{"compound": "rhombohedral ZnTiO3(10-14) deposited on orthorhombic YCrO3(100)", "method": "r2SCAN+rVV10 with HSE06 band edges", "valence offset (film less substrate) [eV]": -1.25, "conduction offset (film less substrate) [eV]": -0.92}
{"compound": "tetragonal BaO2(001) deposited on orthorhombic Ag2O3(010)", "method": "r2SCAN+rVV10 with HSE06 band edges", "valence offset (film less substrate) [eV]": 0.37, "conduction offset (film less substrate) [eV]": 2.52}
{"compound": "Fddd Ag2SeO4(111) on P63/mmc CaIn2P2(0001)", "method": "r2SCAN+rVV10 with HSE06 band edges", "valence offset (film less substrate) [eV]": -1.97, "conduction offset (film less substrate) [eV]": -1.08}
{"compound": "I4/mmm Ca4As2O(001) on F-43m Li2AgSb(110)", "method": "r2SCAN+rVV10 with HSE06 band edges", "valence offset (film less substrate) [eV]": -1.56, "conduction offset (film less substrate) [eV]": -0.37}
{"compound": "orthorhombic LaCrO3(100) deposited on cubic CoAl2O4(110)", "method": "r2SCAN+rVV10 with HSE06 band edges", "valence offset (film less substrate) [eV]": -0.11, "conduction offset (film less substrate) [eV]": -0.79}
{"compound": "orthorhombic CrSBr(001) deposited on hexagonal Si3N4(10-10)", "method": "r2SCAN+rVV10 with HSE06 band edges", "valence offset (film less substrate) [eV]": 0.71, "conduction offset (film less substrate) [eV]": -3.35}
{"compound": "TiO2(101) [I4_1/amd] deposited on trigonal La2O3(0001)", "method": "r2SCAN+rVV10 with HSE06 band edges", "valence offset (film less substrate) [eV]": -0.59, "conduction offset (film less substrate) [eV]": -2.27}
{"compound": "tetragonal TlInSe2(100) deposited on orthorhombic La4O4Se3(100)", "method": "r2SCAN+rVV10 with HSE06 band edges", "valence offset (film less substrate) [eV]": -0.05}
{"compound": "tetragonal Si3Ge(112) [diamond structure (110)] deposited on cubic Bi2Sn2O7(110)", "method": "r2SCAN+rVV10 with HSE06 band edges", "valence offset (film less substrate) [eV]": 2.30}
{"compound": "tetragonal ZnGeP2(110) deposited on cubic ZnS(110)", "method": "r2SCAN+rVV10", "remark": "not checked against measurements", "valence offset (film less substrate) [eV]": 1.10, "conduction offset (film less substrate) [eV]": -0.21}
{"compound": "I-42d AgInTe2(001) on F-43m InSb(100), fit 2", "method": "HSE", "remark": "not checked against measurements", "valence offset (film less substrate) [eV]": -0.13, "conduction offset (film less substrate) [eV]": 0.59}
{"compound": "orthorhombic Si2N2O(110) deposited on rhombohedral TeO3(01-12)", "method": "r2SCAN+rVV10 with HSE06 band edges", "valence offset (film less substrate) [eV]": 0.58, "conduction offset (film less substrate) [eV]": 4.08}